- adsorbate-free Cu(111), C atom (in C3NiO3; bonded to O and Ni; one of 3 alike) of the adsorbed product of the step Ni(CO)4 → Ni(CO)3* + CO*, areal coverage of 1.14 per square nanometer: RPBE ΔSCF on r²SCAN+rVV10 geometries (remark: its lab check passed, but had no case like this; the product may have lower forms) C 1s core-level binding energy (CLBE, Fermi-level reference, aligned to one measured peak) 285.95 eV
- oxidative attack of H₂O₂ on the Ge–Si bond of the GeH₂(SiH₃)–SiH₃ cluster model of SiGe in water, 1 further explicit water, etchant at 1 mol/L, an alternative to the lowest path found, one-step oxidation: DLPNO-CCSD(T)/CBS//B3LYP-D4 plus ωB97M-V/SMD solvation (remark: this method missed its lab check; ωB97M-V's barriers for Ge and SiGe are far above those from measured etch rates) free energy of activation ΔG_act (25 °C, max. rise from reactants or any prior minimum) 152.5 kJ mol⁻¹
- restructured clean m-HfO₂(001) after adsorption of 11.4 HBr molecules per nm², 1.05 nm² supercell: r²SCAN+rVV10 (remark: a rebuilt layer, which a real surface needn't reach; from a provisional projection) mean pre-modification ICOHP of the unbroken back bonds to O for a lifted surface Hf atom that binds 4 added Br -7.50 eV, average ICOHP of the intact Hf–O back bonds after modification for a lifted surface Hf atom bonded to 4 added Br -3.74 eV
- monoclinic zirconium dioxide, (Ga_Zr + v_O) complex, charge -3, on the O site with 3 Zr at 2.05 to 2.16 Å, atom: O with 1 Ga at 1.89 Å and 2 Zr at 2.07 to 2.16 Å, 1.9 Å from the defect: r²SCAN ΔSCF (remark: such values missed their lab check) O 1s binding energy shift with respect to the corresponding site in the pristine bulk -0.49 eV, O 1s core-level binding energy shift relative to the average over O sites in the perfect crystal -0.71 eV, initial-state term of ΔEB(O 1s) (defective minus perfect crystal, same site) -0.37 eV, final-state relaxation contribution to the O 1s BE shift from the perfect-lattice value at the same site -0.12 eV
- wurtzite AlN (space group P63mc), O on N's site next to Y on Al's site, charge 0, spin 1/2, about C1 symmetry, nucleus: N with 4 Al at 1.86 to 1.91 Å, 1.91 Å from the atom with the most spin: DD-PBE0 on HSE06 geometries (remark: this charge is never the stable one) isotropic hyperfine parameter A_iso of ¹⁴N 42.9 MHz, nitrogen-14 anisotropic hyperfine parameter (A∥ − a)/2 2.57 MHz, ¹⁴N quadrupole coupling constant e²qQ/h -0.25 MHz, atomic spin population (Voronoi partitioning) 0.076 electrons
- Zr (space group P63/mmc), Ir on Zr's site at the prismatic ⟨a⟩ edge dislocation, Burgers vector 1/3⟨11-20⟩, line along [0001], glide plane (1-100), one defect per 10.2 Å of line: r²SCAN on PBEsol geometries (remark: this method missed its lab check in other metals) binding energy to the dislocation (positive = attractive) 1.51 eV
- a-InGaZnO (In:Ga:Zn = 4:2:3), O vacancy holding one H (charge 0; with one electron trapped on metals): r2SCAN (remark: not checked against measurements; a learned potential made the glass; such forms are almost never the stable ones; most sites may ionize in a larger cell; some sites have a separate and much higher structure than the next lower charge's) total In, Ga and H hyperfine broadening of the ESR signal (1σ), average of 12 sites 298.1 mT, total In, Ga and H hyperfine broadening of the ESR signal (1σ), lowest of 12 sites 42.1 mT, highest root-mean-square width of the overall ESR hyperfine envelope from In, Ga and H nuclei among 12 sites 680.9 mT, site-to-site scatter (1σ, 12 sites) in the standard deviation of the entire EPR pattern arising from In, Ga and H hyperfine interactions 200.0 mT
- zircon (ZrSiO₄), N_O, spin-polarized, total moment 1 μB at charge state 0 and 0 μB at charge state -1: HSE06 (remark: such values missed their lab check) relaxation energy in charge state 0, from the equilibrium geometry of charge state -1 1.25 eV, Huang–Rhys S of the final charge state 0 after a vertical transition at the geometry of charge state -1 26, energy of the effective phonon mode at charge 0, 1D configuration coordinate for the 0/-1 transition 42 meV, relaxation energy in charge state -1, from the equilibrium geometry of charge state 0 1.24 eV, Huang–Rhys S of the final charge state -1 after a vertical transition at the geometry of charge state 0 24, energy of the effective phonon mode at charge -1, 1D configuration coordinate for the 0/-1 transition 45 meV
- amorphous Ga-Zn mixed oxide with a molar Ga-to-Zn ratio of 1:2, Zn atom (bonded to 4 O; 3.85 Å from the defect) at an O vacancy holding one H (charge -1; as H on metal; the missing O was bonded to 1 Ga and 3 Zn; nearest metals Zn at 1.7 Å, Ga at 1.9 Å, Zn at 1.9 Å, Zn at 2.0 Å and Zn at 3.5 Å): r2SCAN (remark: such values missed their lab check; a learned potential made the glass; it may ionize in a larger cell; metals trap two of the electrons, and in HSE06 such forms are almost never as stable as charge +1; the sign means little, as η is near 1) ⁶⁷Zn NMR quadrupolar coupling parameter C_Q 39.3 MHz, EFG tensor asymmetry 0.98
- (2×1)-reconstructed Ge(100) carrying one Cl on every dimer atom, etch step (*Ge)GeCl3 + Br(g) → *Ge• + GeBrCl3(g) (Br• breaking the last Ge-Ge back bond; once the site has reacted with 2 Cl2), 1.28 nm² supercell: transition-state theory on HSE06-D3(BJ)//r²SCAN+rVV10 with a ωB97M-V cluster correction (remark: r2SCAN+rVV10 missed its lab check on barriers; includes the strain of a crowded layer; semilocal DFT tends to lower or remove radicals' barriers; without the halogen atom's spin-orbit coupling) log10(rate/s⁻¹) per free site, from the gas at 1 Torr and 25 °C -3.4, log10(rate/s⁻¹) per free site, from the gas at 1 Torr and 250 °C -0.2, log10(rate/s⁻¹) per free site, from the gas at 1 Torr and 600 °C 1.6
- H2O adsorbed on Al/Cu-terminated θ-CuAl2(101): rev-vdW-DF2 zero-point energy change on adsorption (ΔZPE) 0.06 eV, Bader charge on the adsorbate (net) -0.15 e, ΔΦ_ads at an area of 1.41 nm² per adsorbate -0.26 eV, highest adsorbate normal-mode frequency (harmonic approximation) 3524 cm-1
- zinc blende GaN with Sr on 16.7% of the cation sites and Si on 16.7% of the cation sites, stress-free, one quasi-random Ga32Sr8Si8N48 cell: PBEsol (remark: not checked against measurements) a lattice parameter 4.606 Å
- normal Si-Si bond with 2 extra H atoms near the interface of SiO₂ on the (001) face of Si₀.₇₅Ge₀.₂₅ strained to Si, distance from interface 1 into the Si₀.₇₅Ge₀.₂₅: 1.5 Å: TASK (remark: one site in one model; shallow levels aren't counted; includes a wider rearrangement of the stack; its depth differs with its charge) lowest-energy charge state over the entire Si₀.₇₅Ge₀.₂₅ bandgap 0.00 e
- amorphous In-Zn mixed oxide with a molar In-to-Zn ratio of 2:1, O atom (bonded to 3 In and 1 Zn at 2.05 to 2.57 Å), non-defective cell, melt-quench realization 4: r2SCAN (remark: such values missed their lab check; a learned potential made the glass) ¹⁷O quadrupolar coupling constant C_Q -3.30 MHz, EFG tensor asymmetry 0.44
- a-InGaZnO (In:Ga:Zn = 3:2:1), Ga atom (bonded to 4 O; 3.14 Å from the defect) at an O vacancy holding two H (charge 0; as two H on metals; the missing O was bonded to 2 In and 1 Ga; nearest metals Ga at 2.0 Å, In at 2.0 Å, In at 2.2 Å, Ga at 3.2 Å and Ga at 3.4 Å): r2SCAN (remark: such values missed their lab check; a learned potential made the glass) quadrupole interaction constant C_Q of the ⁷¹Ga nucleus -21.3 MHz, EFG tensor asymmetry 0.30
- sapphire (aluminum oxide), (F_O + N_O) complex, charge -1, spin 1/2, about C1 symmetry, nucleus: F with 3 Al at 1.75 to 2.10 Å, part of the defect, 2.41 Å from the atom with the most spin: r²SCAN on HSE06 geometries (remark: this charge is never the stable one; in a test radical the isotropic part was over 25% off the all-electron value) isotropic part of the fluorine-19 hyperfine coupling 1804 MHz, axial component b of the fluorine-19 hyperfine interaction (A∥ = a_iso + 2b) 94.7 MHz
- bare Rh(111), surface Rh atom (bonded to 9 Rh, and to O of the adsorbate; 0.1 Å above the adsorbate-free surface's top heavy atom) beside intact adsorbed WOCl4, coverage 1.01 per nm²: r²SCAN ΔSCF on r²SCAN+rVV10 geometries (remark: its lab check passed, but had no case like this; partly dissociated, with a bond stretched by over 18%; at best metastable, as a reacted form is lower) Rh 3d5/2 core-level binding energy (CLBE, Fermi-level reference, aligned to one measured peak) 307.07 eV, binding energy offset of the rhodium 3d5/2 photoemission peak from the substrate's own peak -0.15 eV, initial-state contribution to the Rh 3d5/2 core-level shift relative to the substrate peak -0.23 eV, final-state contribution to the Rh 3d5/2 core-level shift relative to the substrate peak 0.08 eV
- thermal ALD of Mo on Mo(321) from Mo(PhEt)2, then HCOOH, doses: 10 Pa for 2 s then 100 Pa for 10 s, with 5 s purges, PhEt: ethylbenzene: a mean-field microkinetic model on r²SCAN+rVV10//rev-vdW-DF2 (worse than guessing on published processes) (remark: this model missed its lab check; every site acts as a step edge in the model; the precursor already loosens a ligand as it lands; the model has no sink for the precursor's carbon, so any that stays limits growth; saturation is unsure, as dense layers rebuild the surface; self-limited growth, with solid MoO2 favoured) net Mo atom uptake per ALD cycle at 300 °C 1.6 atoms/nm²
- CeO₂ (cerium dioxide) (space group Fm3̄m, cubic), cleavage along the (110) plane, fluorite structure, stepped cleavage in a 3.85 Å × 10.88 Å in-plane supercell: r2SCAN (remark: not checked against measurements; may depend on the slab's thickness) ideal work of separation to form two relaxed surfaces in the most favorable configuration found with r2SCAN 2.21 J/m²
- elementary step SiHCl₃* → SiCl₃* + H* on TaSi₂(101̄2) (Si termination) with CH₃O pre-adsorbed at 7.9 per nm², supercell area of 1.53 nm²: rev-vdW-DF2 (remark: the layer has a lower arrangement that the search missed; the surface itself rearranges; counts from the reactant's rearranged layer; the search may have missed a lower arrangement of the layer; may include a further rebuilding of the surface; the barrier may be too low, as DFT didn't follow the whole path) Si-H bond length in the transition state (breaking bond) 1.95 Å, ν_imag of the transition state (magnitude, slab frozen) 724 cm-1, net Bader charge of the adsorbate at the transition state -0.58 e, ZPE difference between transition state and initial state -0.15 eV
- H₃PO₄-assisted hydrolysis of the Si–Si bond in the silicon cluster model SiH₂(OH)-SiH₃ in aqueous solution, 3 additional explicit water molecules, 1 M etchant, associative pathway, not the lowest path found: r²SCAN-D4/SMD//B3LYP-D4 (remark: this method missed its lab check) free energy of activation ΔG_act (25 °C, max. rise from reactants or any prior minimum) 116.2 kJ mol⁻¹
- adsorbate-free Ru(0001), surface Ru atom (bonded to H and 9 Ru; level with the adsorbate-free surface's top heavy atom) beside intact adsorbed SiH2(NHtBu)2, areal coverage of 0.63 per square nanometer: r²SCAN+rVV10 (remark: at best metastable, as a reacted form is lower) bonded Ru–H distance 2.03 Å, shortest Ru–Ru bond length 2.60 Å, d_max(Ru–Ru) 2.73 Å
- hydroxylated MgO(111), with 13.1 bridging OH per nm², reaction O-H* + SiH3(NiPr2) → O-SiH3* + HNiPr2 (first ligand exchange), cell area 0.91 nm²: r²SCAN+rVV10 change in outward dipole moment per cell from the pre-reaction to the post-reaction surface (any gaseous product removed) -0.39 e Å
- TiN(111), with a full layer of NH in the places of the next N, C atom (in C4H10AlO; bonded to 3 H and C; one of 2 alike) of the adsorbed product of the step N-H* + AlMe2(OiPr) → N-AlMe(OiPr)* + CH4, coverage 1.08 per nm²: r²SCAN ΔSCF on r²SCAN+rVV10 geometries (remark: not checked against measurements; an idealized termination; the product may have lower forms) initial-state part of the C 1s shift (relative to C bonded to 3 H and C in gaseous AlMe2(OiPr), after adding the adsorbate-free surface's work function) -0.79 eV